DFT results

crystal, case, method, Ru-centred 4d character of the orbital holding the additional electron in the structurally relaxed anion [%], O-centred 2p character of the orbital holding the additional electron in the structurally relaxed anion [%], C-centred 2p character of the orbital holding the additional electron in the structurally relaxed anion [%], excess-electron orbital RMS radius (optimised anion) [Å]
gaseous Ru(acac)2(cod), "name: bis(acetylacetonato)(1,5-cyclooctadiene)ruthenium", ωB97M-V//ωB97X-D3(BJ), 75, 13, 6, 1.6